Simulation summary

Se vacancy plus one H atom near the interface of amorphous HfO2 on monolayer WSe2, z = 1.6 Å into the WSe2 monolayer, with z = 0 at interface 1
functional: r2SCAN+rVV10
remark: one site in one model; one charge is only metastable; includes a wider rearrangement of the stack; its depth differs with its charge; the same calculation in HSE06 missed its lab check
(-2/-3) charge transition level above the VBM of monolayer WSe2: 1.56 eV